{"compound": "hydroxylated α-cristobalite SiO2(101) (single silanols, 4.9 OH/nm²)", "system": "reaction O-AlBr2* + H2O → O-AlBr(OH)* + HBr (co-reactant's ligand exchange; following O-H* + AlBr3 → O-AlBr2* + HBr; the grafted Al is bonded to one O and one OH of the surface), in-plane supercell area of 1.63 nm²", "method": "r2SCAN+rVV10", "remark": "the saddle covers only part of the step", "TS bond length of the new H-Br bond [Å]": 2.01, "TS bond length of the new Al-O bond [Å]": 1.85, "saddle-point distance R(O···H) of the bond broken in the reaction [Å]": 1.03, "saddle-point distance R(Al···Br) of the bond broken in the reaction [Å]": 3.23}